| compound | system | functional | remark | shortest Ru_ads–Co_surf bond distance [Å] | shortest C_ads–Co_surf bond distance [Å] | shortest H_ads–Co_surf bond distance [Å] | maximum adsorption-induced Ru–C bond length change [Å] | largest adsorption-induced change in C-C bond length [Å] | maximum adsorption-induced C–H bond length change [Å] |
|---|---|---|---|---|---|---|---|---|---|
| (benzene)(1,3-cyclohexadiene)ruthenium adsorbed on bare Co(0001) | molecular adsorbate, areal density 1.19 nm⁻² | r2SCAN+rVV10 | partly dissociated, with a bond stretched by over 18% | 2.74 | 2.03 | 1.81 | 0.759 | 0.063 | 0.062 |